Calculated properties

We ran r²SCAN ΔSCF on r²SCAN+rVV10 geometries on a surface Rh atom (bonded to 9 Rh, and to Xe of the adsorbate; level with the adsorbate-free surface's top heavy atom) beside reacted XeF2 (split into Xe (on Rh) and 2 × F (on Rh)) on adsorbate-free Rh (111) facet (surface concentration Γ = 1.01 nm⁻²) (remark: its lab check passed, but had no case like this; other products may be lower) and found that its binding energy Eb of the rhodium 3d5/2 level with respect to the Fermi energy after calibration to one experimental line is 306.77 eV, its Rh 3d5/2 relative binding energy (substrate line set to zero) is -0.45 eV, its initial-state Rh 3d5/2 chemical shift referenced to the substrate signal is -0.49 eV and its screening component of the substrate-referenced rhodium 3d5/2 binding-energy shift is 0.04 eV.